Computed values

compound  space group  case  theory  remark  defect formation enthalpy ΔH_f [eV]
GeSb2Te4  -  neutral Te-on-Ge antisite in a sheet, 28-atom cell, from the pure elements  DFT-PBEsol  -  0.7
L12 Fe3Ge  -  neutral iron vacancy (V_Fe), supercell size: 32 atoms, chemical potential limit: Fe-rich  DFT-PBEsol  -  1.1
Hf4ZrN5  R-3m  neutral nitrogen vacancy (V_N) (site 3 of 3), 30-atom cell, chemical potentials of the pure elements  LAK  doubtful: it includes the strain energy of another functional's geometry  3.4
Li15Si4  I-43d  neutral lithium vacancy (V_Li) (12-fold site), supercell size: 38 atoms, chemical potential limit: Li-rich  DFT-PBEsol  -  1.6